First-principles data

SrPbRu2O6 (I-42m), +2.4% biaxial strain in the (100) plane by MACE-MPA-0 (machine-learned potential) → atomic volume 13.0 Å³ per atom
AuInSb2 (P-4m2, no. 115) by SevenNet-l3i5 (machine-learned potential) → frequency of the lowest Γ-point optical mode (negative values denote imaginary frequencies) 15.62 cm-1
cubic Laves phase Ir2Sc by PET-OMat-S (machine-learned potential) → polycrystalline shear modulus in the Voigt-Reuss-Hill approximation 96.41 GPa, polycrystalline Young's modulus (Hill) 250.8 GPa, C11 304.7 GPa, C12 162.1 GPa, C44 118.0 GPa, Voigt-Reuss-Hill Poisson ratio ν_VRH 0.301
HgSb (Pbca, no. 61) by revTPSS → atomic volume 29.1 Å³ per atom